{"compound": "Ti5Co3Al2", "space_group": "P4/mmm, #123", "system": "(110) face, film 8.1 angstroms in thickness", "method": "DFT-r2SCAN", "remark": "doubtful", "mean distance to the nearest neighbour [Å]": 2.569, "distance between the film's outermost nuclei [Å]": 6.460, "shortest distance between two atoms [Å]": 2.396}
{"compound": "Mg14CrGa", "space_group": "P-6m2, #187", "system": "point defect V_Mg (q = 0) (next to 12 Mg), relative to the pure elements, supercell of 32 atoms", "method": "MACE-MPA-0 (machine-learned potential)", "formation energy [eV]": 0.71}
{"compound": "CuAu3Ag2Zn8", "space_group": "Pm, #6", "method": "DFT-PBEsol", "calculated band gap [eV]": 0.00}
{"compound": "Rb2SrSnTe4", "space_group": "I-42m, #121", "system": "(001) face, film 11.9 angstroms in thickness", "method": "DFT-HSE06", "mean distance to the nearest neighbour [Å]": 3.041, "distance between the film's outermost nuclei [Å]": 11.20, "shortest distance between two atoms [Å]": 2.755}